Simulation summary

GGA-PBEsol run on CsAcCl4 (space group Fd-3m) finished: atomic volume = 33.2 Å³ per atom
GGA-PBEsol run on MgZr2Ti (space group P4/mmm) finished: atomic volume = 20.9 Å³ per atom
r²SCAN run on monoclinic ordered Sr1.5Ca0.5AuZn3 (space group Pm) finished: atomic volume = 23.0 Å³ per atom
PET-OMat-S (machine-learned potential) run on hexagonal TaCrP (space group P-62m) finished: atomic volume = 13.2 Å³ per atom
MACE-MPA-0 (machine-learned potential) run on rhombohedral PdNi2Sn4 (space group R-3m) finished: atomic volume = 19.8 Å³ per atom
GGA-PBEsol run on triclinic ordered LaIn0.75Ga0.25O3 (space group P-1) finished: atomic volume = 13.4 Å³ per atom
r²SCAN run on monoclinic MgZn2Te3 (space group Cc) finished: atomic volume = 30.3 Å³ per atom
r²SCAN run on trigonal RuNi3Cu2 (space group P3m1) (remark: doubtful) finished: atomic volume = 11.5 Å³ per atom